Simulation summary

Q: What does r²SCAN give for the (20-1) surface of FeTi4S8 [C2/m] (ending in Fe over 4 S)?
A: The work function is 3.80 eV.

Q: What does r²SCAN give for hexagonal TbCo₄B(101̄0) surface [P6/mmm] (outermost layer Tb₂Co₂, subsurface CoB)?
A: The work function is 3.62 eV.

Task: estimate the r²SCAN result for the (100) surface of Mn5Co3 [Cmmm] (ending in Mn2Co2 over Mn3Co).
Answer: work function 4.44 eV

Q: What does r²SCAN give for the (100) surface of delta′-LiAl3 [Pm-3m] (ending in half a plane of LiAl over 2 Al)?
A: The work function is 3.87 eV.

Q: What does r²SCAN+rVV10 give for the (11-1) surface of V5Te8 [C2/m] (ending in 2 Te over V2Te2)?
A: The work function is 5.06 eV.

Q: What does r²SCAN give for tetragonal W₄Mo₅(100) surface [I4/mmm] (outermost layer W₂Mo, subsurface W₂Mo)?
A: The work function is 3.97 eV.

Task: estimate the r²SCAN result for the (0001) surface of HfZrSbP [P63mc] (ending in Sb over Hf).
Answer: work function 5.30 eV

Task: estimate the r²SCAN result for orthorhombic SrCa₂Zn₄(011) surface [Immm] (outermost layer a half layer of Sr, subsurface Zn).
Answer: work function 2.94 eV

Task: estimate the r²SCAN result for monoclinic Sc₄CN(201̄) surface [P2/m] (outermost layer Sc, subsurface Sc, N and Sc).
Answer: work function 3.70 eV

Task: estimate the r²SCAN result for cubic HfTaFe₄(110) surface [F4̄3m] (outermost layer a half layer of Fe, subsurface HfTaFe₂).
Answer: work function 4.18 eV

Task: estimate the r²SCAN result for tetragonal LaIr₂Si₂(001) surface [I4/mmm] (outermost layer a half layer of La, subsurface Si).
Answer: work function 2.28 eV

Q: What does r²SCAN give for orthorhombic WMo₃(001) surface [Immm] (outermost layer 2 Mo, subsurface WMo)?
A: The work function is 4.56 eV.